{"compound": "H-containing amorphous SiBCN (8 at.% H, simulated as Si₂₈B₂₄N₅₄C₈H₁₀)", "system": "reaction Si-N + NH3 → Si-NH2 + H-N of one molecule with one Si-N bond, attack at Si 4-fold coordinated by N, leaving N 3-fold coordinated by Si at 108° and 129° to the reacting bond, one 1.84 Å bond chosen for low TS and product energies", "method": "transition-state theory on r²SCAN+rVV10", "remark": "not checked against measurements; the glass is a bond-switching model; no tunnelling or back reaction", "log10 of the prefactor in s⁻¹ (including the zero-point term, 25 °C)": 12.7, "log10 of the prefactor in s⁻¹ (including the zero-point term, 400 °C)": 12.6, "log10 of the prefactor in s⁻¹ (including the zero-point term, 900 °C)": 12.6}
{"compound": "the aqueous conversion of [In(C3H3O4)(H2O)5]²⁺ (octahedral, singlet, ligand bound by 1 carboxyl O, protonated at carboxyl O) to [In(C3H3O4)(H2O)6]²⁺ (capped trigonal prismatic, singlet, ligand bound by 1 carboxyl O, protonated at carboxyl O)", "system": "balanced by liquid water; ligand, in any protonation state: malonate", "method": "ωB97M-V/SMD//B3LYP-D4 with 12 explicit outer waters and a learned potential's vibrations", "remark": "not checked against measurements; unsure by about 10 kJ/mol", "standard Gibbs energy change at 25 °C [kJ/mol]": 29.0}
{"compound": "bare Ru(0001)", "system": "Si atom (bonded to O and 3 C) of intact adsorbed SiMe3(OEt), coverage 0.99 per nm²", "method": "r²SCAN on r²SCAN+rVV10 geometries", "remark": "at best metastable, as a reacted form is lower; the hole is probably overscreened in this small cell", "Bader charge of Si (with the core hole, counting its charge) [e]": 2.20, "adsorbate's gain of Bader electrons with the core hole (which overstates the charge transfer)": 0.39}
{"compound": "Al₀.₇₅Sc₀.₂₅N (wurtzite), Mg content 2.08% and Zr content 2.08% of cation sites", "system": "no applied stress, one SQS realization with cell contents Al₃₄Sc₁₂ZrMgN₄₈", "method": "LDA", "remark": "the same calculation in r2SCAN+rVV10 missed its lab check", "electromechanical coupling kt² [%]": 20.0}
{"compound": "trivalent silicon center bonded to two Si and one Ge near the boundary between nitrided SiO₂ and Si₀.₇₅Ge₀.₂₅(110) biaxially strained to match silicon", "system": "0.6 Å into the Si0.75Ge0.25 from interface 1, total charge 0, reaction: Si• + H2 → Si-H + H", "method": "LC-ωPBE", "remark": "one path at one site in one model; the released atom ends up bonded, not free; an end point may not be fully relaxed; the path dips below its end; the same calculation in HSE06 missed its lab check", "energy of the final state relative to the neutral dangling bond alone and H2 in the gas [eV]": 0.70}
{"compound": "m-HfO₂(1̄11) surface with mixed hydroxylation, 2.3 bridging and 2.3 terminal OH per nm²", "system": "reaction O-H* + Ir(acac)3 → O-Ir(acac)2* + Hacac (first ligand exchange), 1.31 nm² slab cell", "method": "r²SCAN+rVV10", "remark": "this method missed its lab check on barriers", "overall barrier (largest rise from any state to a later one, desorption included) [eV]": 3.06}
{"compound": "hydrogenated amorphous silicon carbonitride (SiCN:H) with 39% H (modelled as Si36N22C28H54)", "system": "reaction Si-C + HBr → Si-Br + H-C of one molecule with one Si-C bond, at one 1.87 Å bond picked for a low product, with the attacked Si bonded to 1 H, 1 N and 2 C, and the leaving C to 4 Si at angles of 104°, 108° and 129° to the bond", "method": "rev-vdW-DF2 on r²SCAN+rVV10 geometries", "remark": "not checked against measurements; the glass is a bond-switching model", "energy of the molecule beside the bond before it reacts (relative to the free gas and the empty glass) [eV]": -0.44}
{"compound": "protolytic elimination of CH₄ from B(CH₃)₃ + HCOOH to form B(CH₃)₂(OCHO) in the gas phase", "method": "transition-state theory with Eckart tunneling on ωB97M-V//ωB97X-D3(BJ)", "remark": "this method missed its lab check on rates", "log10 of the reaction probability per collision (100 °C, high-pressure limit)": -11.5, "log10 of the reaction probability per collision (200 °C, high-pressure limit)": -10.4, "log10 of the reaction probability per collision (300 °C, high-pressure limit)": -9.6, "log10 of the reaction probability per collision (400 °C, high-pressure limit)": -9.0}
{"compound": "dissociative attachment process e + CaI₂ → I + CaI⁻ in the gas phase", "method": "PBE0-D3(BJ)//ωB97X-D3(BJ)", "remark": "not checked against measurements", "thermochemical threshold energy at 0 K [eV]": 2.36}
{"compound": "a single Ru adatom on Co(0001) with Cu in a quarter of its top layer", "method": "RPBE", "remark": "the same calculation in r2SCAN+rVV10 missed its lab check on metal adatoms; the added element's arrangement is assumed", "adsorption energy from the free atom (negative if bound) [eV]": -4.183}
{"compound": "gaseous IrClBr2", "system": "name: dibromochloroiridium", "method": "CCSD(T)//ωB97X-D3(BJ)", "remark": "not checked against measurements; a ground state's spin is unsure", "adiabatic ionization energy [eV]": 9.30, "adiabatic electron affinity [eV]": 3.44, "anion vertical detachment energy [eV]": 3.56}
{"compound": "third transition state in the aqueous cleavage of the B-N bond of B(OH)2-NHB(NH2)2 (a cluster model of boron nitride) by OH⁻", "system": "3 further explicit waters, etchant at 1 mol/L, associative path; at this point: B-N breaks", "method": "B3LYP-D4/C-PCM", "B-N distance (bond to the leaving group) [Å]": 2.028, "magnitude of the imaginary frequency [cm-1]": 262}